First-principles data

r²SCAN run on low-density non-crystalline InGaZnO₄ (mass density 5.24 g/cm³), O atom (bonded to 2 In and 2 Zn; 3.82 Å from the defect) at an O vacancy (charge 0; the missing O was bonded to 1 In, 1 Ga and 1 Zn; nearest metals Ga at 1.5 Å, In at 1.9 Å, Zn at 3.0 Å, Zn at 3.4 Å and Zn at 3.7 Å) (remark: such values missed their lab check; a learned potential made the glass) finished: ¹⁷O C_Q = 3.55 MHz, electric field gradient asymmetry parameter = 0.62
harmonic transition-state theory on optB88-vdW//rev-vdW-DF2 run on ZnF* + H* → Zn* + HF* on the Rh(111) surface (remark: the same calculation in rev-vdW-DF2 missed its lab check on barriers; the saddle is only one stage's, and another may be higher; DFT didn't follow the whole path) finished: 200 °C forward rate constant per site at unit coverages, log10(k/s⁻¹) = 3.5, 300 °C forward rate constant per site at unit coverages, log10(k/s⁻¹) = 5.1, 400 °C forward rate constant per site at unit coverages, log10(k/s⁻¹) = 6.3, log10(k_rev/s⁻¹) at 300 °C, per site at unit coverages = 11.3
transition-state theory on HSE06-D3(BJ)//r²SCAN+rVV10 run on model native oxide of Mo: a-MoO₃, 4.1 OH nm⁻², reaction O-H* + Mo(NtBu)2(NMe2)2 → O-Mo(NtBu)2(NMe2)* + HNMe2 (Mo(NtBu)2(NMe2)2 = bis(tert-butylimido)bis(dimethylamido)molybdenum), 1.46 nm² slab cell, gas phase at 10 Pa (remark: r2SCAN+rVV10 missed its lab check on sticking probabilities; an electron probably moves on adsorption; an upper limit; no saddle was found; one patch of a glass that a learned potential made; the adsorbed molecule is an ion) finished: log10(r_net / s⁻¹) per site at 150 °C, competing reactions neglected = 4.2, log10(r_net / s⁻¹) per site at 250 °C, competing reactions neglected = 4.1, log10(r_net / s⁻¹) per site at 350 °C, competing reactions neglected = 4.1, log10(r_net / s⁻¹) per site at 450 °C, competing reactions neglected = 4.0
r²SCAN with HSE06 band edges run on beta-Ga2O3 (C2/m), interstitial Fe (remark: a lower state may be missing; a charge may not be stable; the carriers may be the host's own; a further charge may be stable) finished: highest stable defect charge state = 5 e
harmonic transition-state theory on RPBE//rev-vdW-DF2 run on the reaction CH3N(C)CH2CCH2* → CH3N(C)CH2CCH* + H* on Ni(111) finished: log₁₀ of the forward rate constant k_f (s⁻¹) at 200 °C = 10.9, log₁₀ of the forward rate constant k_f (s⁻¹) at 300 °C = 11.3, log₁₀ of the forward rate constant k_f (s⁻¹) at 400 °C = 11.5, log10(k_rev/s⁻¹) at 300 °C, per site at unit coverages = 4.7
HSE06 on r²SCAN geometries run on amorphous Ga-Zn oxide (Ga:Zn = 2:1), O atom (of a hydroxyl; neighbours Ga at 1.98 Å (which has 4 O), Zn at 2.04 Å (4 O), Zn at 2.05 Å (4 O); H at 0.974 Å; 0.97 Å from the defect) at an O vacancy holding two H (charge +2; as one H on metal and a hydroxyl; the missing O was bonded to 3 Ga; nearest metals Ga at 1.6 Å, Ga at 2.0 Å, Ga at 2.3 Å, Zn at 3.1 Å and Ga at 3.2 Å) (remark: such values missed their lab check; a learned potential made the glass) finished: ¹⁷O C_Q = -5.94 MHz, electric field gradient asymmetry parameter = 0.69
HSE06 + a hydrogenic model with r²SCAN's band mass run on argutite (germanium(IV) oxide), magnesium interstitial defect (remark: a lower state may be missing; the host's gap may be too narrow; this method missed its lab check) finished: (+/2+) defect level above the top of the valence band = 3.72 eV, (+/2+) defect level below the bottom of the conduction band = 0.09 eV, (0/+) defect level above the top of the valence band = 3.78 eV, (0/+) defect level below the bottom of the conduction band = 0.02 eV
harmonic transition-state theory on r²SCAN+rVV10//rev-vdW-DF2 run on step in which adsorbed CH₃C(N)NC(CH₂)CHO and adsorbed O react to give adsorbed CH₃C(N)NC(CH₂)CO and adsorbed OH on Cu(111) (remark: the same calculation in rev-vdW-DF2 missed its lab check on barriers) finished: 200 °C forward rate constant per site at unit coverages, log10(k/s⁻¹) = 3.4, 300 °C forward rate constant per site at unit coverages, log10(k/s⁻¹) = 5.1, 400 °C forward rate constant per site at unit coverages, log10(k/s⁻¹) = 6.3, log10(k_rev/s⁻¹) at 300 °C, per site at unit coverages = 3.8